* Sr₂ZnGe₂O₇ [P-42₁m, No. 113]: r2SCAN meta-GGA (remark: signs depend on the cell's orientation) piezoelectric strain coefficient (d14) 3.8 pC/N, piezoelectric strain coefficient (d36) -0.9 pC/N
* chalcopyrite-ordered GaSb₀.₅As₀.₅: r2SCAN+rVV10 and r2SCAN (remark: signs depend on the cell's orientation) piezoelectric strain coefficient (d14) 4.5 pC/N, piezoelectric strain coefficient (d36) 4.5 pC/N
* CuHg₂AlS₄ [I-4, No. 82]: r2SCAN meta-GGA (remark: signs depend on the cell's orientation) piezoelectric strain coefficient (d14) -14.6 pC/N, piezoelectric strain coefficient (d15) 1.3 pC/N, piezoelectric strain coefficient (d31) -0.4 pC/N, piezoelectric strain coefficient (d36) -16.4 pC/N
* Ca₂MnVO₇ [Cm, No. 8]: r2SCAN+U and HSE06 (remark: signs depend on the cell's orientation) piezoelectric strain coefficient (d11) 7.8 pC/N, piezoelectric strain coefficient (d12) -1.7 pC/N, piezoelectric strain coefficient (d13) -3.6 pC/N, piezoelectric strain coefficient (d15) -3.6 pC/N, piezoelectric strain coefficient (d24) 1.8 pC/N, piezoelectric strain coefficient (d26) -2.2 pC/N
* Mg₂HgCdS₄ [I-42m, No. 121]: r2SCAN meta-GGA (remark: signs depend on the cell's orientation) piezoelectric strain coefficient (d14) -13.0 pC/N, piezoelectric strain coefficient (d36) -13.3 pC/N
* In7AlAs8 [F-43m]: r2SCAN+rVV10 and r2SCAN (remark: signs depend on the cell's orientation) piezoelectric strain coefficient (d14) 1.6 pC/N
* GdNiBi [F-43m]: r2SCAN and HSE06 (remark: signs depend on the cell's orientation) piezoelectric strain coefficient (d14) 4.6 pC/N
* MoO(PO₄) [Cc, No. 9]: r2SCAN+U and HSE06 (remark: signs depend on the cell's orientation) piezoelectric strain coefficient (d11) 1.0 pC/N, piezoelectric strain coefficient (d12) -3.0 pC/N, piezoelectric strain coefficient (d13) 7.3 pC/N, piezoelectric strain coefficient (d15) 11.3 pC/N, piezoelectric strain coefficient (d24) -0.3 pC/N, piezoelectric strain coefficient (d26) -0.1 pC/N
* IrSi₃As₂ [P1, No. 1]: r2SCAN meta-GGA (remark: signs depend on the cell's orientation) piezoelectric strain coefficient (d31) -0.6 pC/N, piezoelectric strain coefficient (d32) 0.2 pC/N, piezoelectric strain coefficient (d33) 0.3 pC/N, piezoelectric strain coefficient (d34) -0.3 pC/N, piezoelectric strain coefficient (d35) 0.1 pC/N, piezoelectric strain coefficient (d36) 0.2 pC/N
* AgCd2InS4 [I-42m]: r2SCAN+rVV10 and r2SCAN (remark: signs depend on the cell's orientation) piezoelectric strain coefficient (d14) -16.1 pC/N, piezoelectric strain coefficient (d36) -14.1 pC/N
* SrSiAs₂ [I-42d, No. 122]: r2SCAN+rVV10 and r2SCAN (remark: signs depend on the cell's orientation) piezoelectric strain coefficient (d14) 14.6 pC/N, piezoelectric strain coefficient (d36) 109 pC/N
* Fe-1212 (Sr₂YCu₂FeO₇) [Ima2, No. 46]: r2SCAN+U and HSE06 (remark: signs depend on the cell's orientation) piezoelectric strain coefficient (d15) 3.2 pC/N, piezoelectric strain coefficient (d24) 0.1 pC/N, piezoelectric strain coefficient (d31) 2.4 pC/N, piezoelectric strain coefficient (d32) -0.2 pC/N, piezoelectric strain coefficient (d33) -2.9 pC/N
* AgMg2InS4 [I-42m]: r2SCAN meta-GGA (remark: signs depend on the cell's orientation) piezoelectric strain coefficient (d14) -10.3 pC/N, piezoelectric strain coefficient (d36) -11.1 pC/N
* kesterite copper zinc germanium sulfide: r2SCAN meta-GGA (remark: signs depend on the cell's orientation) piezoelectric strain coefficient (d14) -2.0 pC/N, piezoelectric strain coefficient (d15) -0.5 pC/N, piezoelectric strain coefficient (d31) -0.9 pC/N, piezoelectric strain coefficient (d36) -1.8 pC/N
* VP2O7 [P21]: r2SCAN+U and HSE06 (remark: signs depend on the cell's orientation) piezoelectric strain coefficient (d14) 0.6 pC/N, piezoelectric strain coefficient (d16) 1.3 pC/N, piezoelectric strain coefficient (d21) -2.3 pC/N, piezoelectric strain coefficient (d22) 3.6 pC/N, piezoelectric strain coefficient (d23) -5.8 pC/N, piezoelectric strain coefficient (d25) -3.3 pC/N
* KAg₂PS₄ [I-42m, No. 121]: r2SCAN meta-GGA (remark: signs depend on the cell's orientation) piezoelectric strain coefficient (d14) -4.1 pC/N, piezoelectric strain coefficient (d36) -4.8 pC/N